First-principles data

With r2SCAN+rVV10, we obtain for monoclinic Tl2(SeH)Cl (space group P21/m) a V_zz(Cl) of 1.60 ×10²¹ V/m², an asymmetry parameter of the electric field gradient at Cl of 0.49, a Cl quadrupolar coupling magnitude of 3.15 MHz and a highest zero-field quadrupole resonance frequency of the Cl nuclei of 1.64 MHz.
Calculations on tetragonal Sr2NiIr3Sb4 (space group P-4m2) with r2SCAN yield an interband ε_2 at 0.5 eV of 52, an interband ε_2 at 0.75 eV of 48, an interband ε_2 at 1 eV of 33, an interband ε_2 at 1.25 eV of 24, an interband ε_2 at 1.5 eV of 17 and an interband ε_2 at 2 eV of 9.4.
With r2SCAN+rVV10, we obtain for Cs2Y2Bi2S (space group I4/mmm) an E_f of -1.27 eV/atom.
With r2SCAN, we obtain for tetragonal AgCuIn10S16 (space group P-4m2) a V_zz(Ag) of -1.15 ×10²¹ V/m², an asymmetry parameter of the electric field gradient at Ag of 0.00, a V_zz(Cu) of 0.51 ×10²¹ V/m², an asymmetry parameter of the electric field gradient at Cu of 0.00, a Cu quadrupolar coupling magnitude of 2.71 MHz and a highest zero-field quadrupole resonance frequency of the Cu nuclei of 1.35 MHz.
With r2SCAN, we obtain for tetragonal Ac2PuN4 (space group I4/mmm) a real part of the dielectric function at 633 nm of 8.0 and an optical dielectric constant (imaginary part, 633 nm) of 2.8.
Calculations on orthorhombic NaH2I3 (space group Cmc21) with r2SCAN+rVV10 yield a H quadrupolar coupling magnitude of 0.094 MHz and a highest zero-field quadrupole resonance frequency of the H nuclei of 0.071 MHz.
Calculations on Ti4AsTe5 (space group C2/m) with r2SCAN yield a N(E_F) with SOC of 0.45 per eV per atom.
Calculations on monoclinic C10H12Br4N2Pb (space group C2/m) with r2SCAN+rVV10 yield a minimum nitrogen–hydrogen bond distance d_min of 1.05 Å, a minimum hydrogen–carbon bond distance d_min of 1.08 Å, a minimum nitrogen–carbon bond distance d_min of 1.32 Å, a minimum hydrogen–bromine bond distance d_min of 2.15 Å and a minimum lead–bromine bond distance d_min of 3.01 Å.
With r2SCAN, we obtain for tetragonal La2Pt4Si3Sb (space group P-4m2) a calculated band-gap energy (incl. SOC) of 0.00 eV.
Calculations on tetragonal MgZrRh4Zn2 (space group P4/mmm) with r2SCAN yield a reflectance dip wavelength of 740 nm and a minimum reflectance of the dip of 51 %.
With r2SCAN, we obtain for orthorhombic Sr3Al4 (space group Cmcm) a shortest Al–Al distance of 2.74 Å and a minimum strontium–aluminum bond distance d_min of 3.33 Å.
Calculations on C2H8Cl2N4NiS2 (space group Cc) with r2SCAN+rVV10 yield an elastic modulus c11 of 39.9 GPa, an elastic modulus c12 of 15.7 GPa, an elastic modulus c13 of 14.0 GPa, an elastic modulus c22 of 15.9 GPa, an elastic modulus c23 of 10.0 GPa and an elastic modulus c33 of 32.5 GPa.
Calculations on monoclinic caesium diuranate (Cs2U2O7) (space group C2/m) with r2SCAN yield an effective mass of electrons of 3.60 m_0.
With r2SCAN+rVV10, we obtain for rhombohedral CaHf4Se8 (space group R-3m) a spectral extent of optical hyperbolicity of 0.70 eV and a ⟨ε_2^inter⟩ (800–2500 nm) of 0.78.
Calculations on K3Ta2MoO9 (space group C2/m) with r2SCAN+U yield a number of 3p electrons per potassium atom in filled states of 5.9, a centroid of the occupied K 3p PDOS (E_VBM = 0) of -12.32 eV, a number of 5d electrons per tantalum atom in filled states of 2.3, a centroid of the occupied Ta 5d PDOS (E_VBM = 0) of -4.78 eV, a number of 4d electrons per molybdenum atom in filled states of 3.5 and a centroid of the occupied Mo 4d PDOS (E_VBM = 0) of -4.77 eV.
With r2SCAN, we obtain for monoclinic NiPd2Bi4 (space group C2/m) an unscreened free-carrier plasma energy ħω_p of 5.54 eV, a lowest bare plasma energy over all polarisations of 4.82 eV, a lowest plasmon energy of 15.01 eV, a plasmonic quality factor −ε_1/ε_2 at 633 nm of 0.67, a solar absorptance of an opaque sample of 27 % and a luminous transmittance T_lum for a 10 nm thin film of 21 %.